Experiment gives MnGeO3 (orthopyroxene (enstatite type), Pbca) a refractive index of 1.833 (single crystal, at 589 nm, middle principal value) and a refractive index of 1.826 (single crystal, at 589 nm, least principal value). r2SCAN+U shifted to the HSE06 gap gives MnGeO3 (space group Pmma) an index of refraction for a-polarized light (589 nm) of 1.99, a refractive index nb at 589 nm of 2.06 and a refractive index at 589 nm for light polarized along c of 2.05.